Simulation summary

r2SCAN+rVV10 gives Nb2TaCN2 (No. 71) a density of states within about 0.2 eV of the Fermi energy of 0.404 states/eV per atom. DFT (PBE) predicts that the bcc Fe (001) surface (No. 229) (18.4-Å-thick slab) has a density of states within about 0.2 eV of the Fermi energy of 1.067 states/eV per atom, a spin polarization near the Fermi level of 8.21 % and a largest local magnetic moment (spin contribution) of 2.933 Bohr magnetons. DFT (PBE) predicts that ZrHf2CN2 (No. 44) has a density of states within about 0.2 eV of the Fermi energy of 0.257 states/eV per atom. WC gives the (110) surface of rock-salt HfC (Fm-3m) (9.9 Å film) a density of states within about 0.2 eV of the Fermi energy of 0.313 states/eV per atom.